{"formula": "Ba2Fe2OS2F2", "sg": "I4/mmm", "xc": "HSE06", "density of states within about 0.4 eV of the Fermi energy [states/eV per atom]": 0.000, "maximum spin magnetic moment on a single atom [Bohr magnetons]": 3.518}
{"formula": "Cu2Pt3Ag4", "sg": "Imm2, orthorhombic", "xc": "MACE-MPA-0 (machine-learned potential)", "vt (polycrystal) [km s⁻¹]": 1.770, "Debye temperature ΘD from the average sound velocity [K]": 235.9}
{"formula": "lithium hexachlorohafnate", "sg": "R-3, rhombohedral", "case": "2D form, 3-layer slab", "xc": "HSE06+D3", "ionization potential (IP) [eV]": 9.06}
{"formula": "In3PAs2", "sg": "Imm2, orthorhombic", "xc": "PBEsol", "Debye temperature ΘD from the average sound velocity [K]": 253.2}
{"formula": "ordered Sb2Se0.5Te2.5", "sg": "R3m, rhombohedral", "xc": "rev-vdW-DF2", "formation energy [eV per atom]": -0.14}
{"formula": "InSbSe2", "sg": "R-3m, rhombohedral", "case": "(10-10) slab, 4.8-Å-thick slab", "xc": "PBEsol", "surface energy σ [J/m2]": 0.30}
{"formula": "Sr2Au", "sg": "Pnnm, orthorhombic", "case": "(001) slab, 6.7-Å-thick slab", "xc": "r2SCAN", "density of states within about 0.2 eV of the Fermi energy [states/eV per atom]": 0.754}
{"formula": "ordered In0.5Ga0.5BP2", "sg": "Amm2, orthorhombic", "case": "P_Ga^0, calculated in a cell of 32 atoms", "xc": "PBEsol", "calculated electronic gap between occupied and empty levels [eV]": 0.000}